At the GGA-PBEsol level, NiPt3Co2Fe6 in Amm2, orthorhombic shows a magnetic moment of 1.72 μB/atom. According to BEEF-vdW, Ta2TiSe4 in C2/m, monoclinic has a magnetic moment of 0.19 μB/atom. At the GAM level, Cu4Ni3Fe in I4/mmm, tetragonal (at 15 GPa) shows a magnetic moment of 0.48 μB/atom. At the r²SCAN level, PdNiCo3Fe5 in Cm, monoclinic (+1.5% uniaxial strain along [010]) shows a magnetic moment of 2.12 μB/atom. According to BEEF-vdW, Ni7LaO12 in Im-3, cubic (at 3 GPa) has a magnetic moment of 0.24 μB/atom. According to r²SCAN, ZnMnSrP in P4/nmm, tetragonal has a magnetic moment of 0.41 μB/atom. At the LDA level, VNbSe4 in Pm, monoclinic shows a magnetic moment of 0.13 μB/atom. According to r²SCAN, BiOsBa2O6 in R-3, rhombohedral has a magnetic moment of 0.30 μB/atom. According to GAM, AuAgFe4Y6 in I4/mmm, tetragonal has a magnetic moment of 0.71 μB/atom. According to optB88-vdW+SOC, FeBe5 in F-43m, cubic (+3% uniaxial strain along [001], other dimensions held) has a magnetic moment of 0.23 μB/atom. According to mBEEF, CrAg3Te4 in Ima2 has a magnetic moment of 0.32 μB/atom. According to LDA, Fe3Pd8 in C2/m has a magnetic moment of 1.07 μB/atom.